DFT results

| Formula | Symmetry | Case | Functional | Remark | Result | measured |
|---|---|---|---|---|---|---|
| AsSBr | No. 186 | - | LDA (VWN) | - | computed direct gap E_g,dir 1.531 eV | - |
| SnTiS3Se | No. 6 | - | r2SCAN+D3(BJ) | - | unit-cell edge length a 5.879 Å; unit-cell parameter b 3.569 Å; cell parameter along the c axis 6.327 Å; ρ_calc 4.275 g/cc; average nearest-neighbour interatomic distance 2.494 Å; interaxial angle β in the conventional cell 91.17 ° | - |
| SnInAuPd3 | No. 156 | - | DFT (r2SCAN) | - | density of states N(E) averaged over approximately E_F ± 0.2 eV 0.381 states/eV per atom; direction-averaged ω_p 6.933 eV; bare in-plane plasma frequency ω_p,ab 7.257 eV; Drude plasma energy ħω_p along the c axis 6.232 eV; mean ρ_0 × λ over crystal directions 9.523 10⁻¹⁶ Ω m²; bulk resistivity × MFP, basal plane 8.959 10⁻¹⁶ Ω m² | - |
| ZnHf3 | No. 221 | - | hybrid DFT (HSE06) | - | G_Hill 49.69 GPa; isotropic Young's modulus in the Voigt–Reuss–Hill (VRH) scheme 128.3 GPa; stiffness matrix element C11 167.0 GPa; stiffness matrix element C12 69.65 GPa; stiffness matrix element C44 50.40 GPa; Poisson's ratio (Voigt–Reuss–Hill average) 0.291 | - |
| NbTaAsN | No. 25 | - | hybrid DFT (HSE06) | - | mean atomic volume 14 Å³/atom | - |
| InLiGeF6 | No. 149 | - | hybrid DFT (HSE06) | - | formation energy from the elements -2.6 eV atom⁻¹ | - |
| In2CdTe4 | No. 121 | - | DFT-PBEsol | - | computed direct gap E_g,dir 0.535 eV | In2CdTe4 (I-4): smallest direct gap = 1.25 eV (293 K, unpolarized, optical absorption) |
| TiSi4TaC6 | No. 156 | -1.2% equibiaxial strain in (10-10) | DFT-PBEsol | - | strain energy 4.570 meV atom⁻¹; avg. in-plane stress (+ = tension) -5.504 GPa | - |
| Nb2HfC2 | No. 71 | - | DFT (r2SCAN) | without LO-TO splitting | maximum zone-center phonon frequency (no LO-TO splitting) 635 cm-1 | - |
| ordered InSe0.75S0.25 | No. 6 | - | rVV10 | - | G_Hill 13.09 GPa; isotropic Young's modulus in the Voigt–Reuss–Hill (VRH) scheme 34.04 GPa; highest Γ-point phonon frequency of the simulation cell 254.7 cm-1; energy of mixing ΔE_mix (reference states: InS and InSe, both in space group R-3m) 3.165 meV atom⁻¹; Poisson's ratio (Voigt–Reuss–Hill average) 0.300 | - |
| rhombohedral V2O3 | - | -3.6% equibiaxial strain in (10-10) | PBEsol+U | - | net magnetic moment μ 0.8 μ_B/atom | - |
| wurtzite ZnTe | No. 186 | +2.4% equibiaxial strain in (10-10) | PET-MAD-S 1.6 (machine-learned potential) | - | strain energy 9.396 meV atom⁻¹; avg. in-plane stress (+ = tension) 2.126 GPa | - |
| orthorhombic tridymite (SiO2) | No. 20 | pressurized to 4.5 GPa | HSE06+BSE | - | lowest direct exciton binding energy 1.277 eV; refractive index at λ = 589 nm from the Bethe–Salpeter equation 1.620 | SiO2 (cristobalite) at ambient pressure: refractive index = 1.487 (at 589 nm); SiO2 (α-quartz, P3121) at ambient pressure: exciton binding energy = 0.6 eV (single crystal, approximate, absorption edge minus first exciton peak) |
| L11 CuPt | No. 166 | pressurized to 3 GPa | MACE-MPA-0 (machine-learned potential) | without LO-TO splitting | maximum zone-center phonon frequency (no LO-TO splitting) 230 cm-1 | - |
| FeBaSO6 | No. 149 | - | DFT-PBEsol | - | bulk modulus 125 GPa | - |
| Bi2Ba2O2TeS2 | No. 12 | - | SevenNet-0 (machine-learned potential) | - | highest Γ-point phonon frequency of the simulation cell 527.6 cm-1 | - |
| AuSr2O2F | No. 166 | - | DFT-PBEsol | - | bulk modulus 57 GPa | - |
| Lu4Sr2BaO9 | No. 146 | - | DFT-PBEsol | - | average high-frequency dielectric constant 4.208; n_avg (long-wavelength limit, mean over directions) 2.051; birefringence n_∥ − n_⊥ relative to the optic axis 0.032 | - |
| ScAlN2 | P3m1 | -1.5% uniaxial strain along [11-20] | DFT-PBEsol | - | lowest zone-center optical phonon frequency (negative if imaginary) 199.2 cm-1; average κ_L at room temperature 70.88 W m-1 K-1; κ_ph(300 K) perpendicular to the c axis 77.58 W m-1 K-1; κ_ph ∥ c at room temperature 57.48 W m-1 K-1; directionally averaged lattice thermal conductivity at room temperature without isotope scattering 70.92 W m-1 K-1 | - |
| SbNbO4 | No. 36 | -1.6% equibiaxial strain in (001) | PET-MAD-S 1.6+D3(BJ) (machine-learned potential) | without LO-TO splitting | maximum zone-center phonon frequency (no LO-TO splitting) 882 cm-1 | - |
| SiBiSe3 | No. 162 | - | HSE06+D3 | - | lowest zone-center optical phonon frequency (negative if imaginary) 30.80 cm-1 | - |
| Mg2Pd2Sc | No. 164 | - | hybrid DFT (HSE06) | - | stiffness matrix element C33 113.8 GPa; stiffness matrix element C44 28.71 GPa; Poisson's ratio (Voigt–Reuss–Hill average) 0.360; polycrystalline longitudinal sound velocity 4.638 km/s; transverse elastic wave velocity in the polycrystal 2.167 km/s; Debye temperature from elastic wave velocities 269.2 K | - |
| MoHgInF6 | P312 | - | DFT (LDA) | doubtful: it relaxed to a cell whose proportions differ from the given one's by over 8% | formation energy from the elements -2.1 eV atom⁻¹ | - |
| GaInCuKTe4 | No. 82 | - | DFT (r2SCAN) | - | lowest zone-center optical phonon frequency (negative if imaginary) 17.87 cm-1 | - |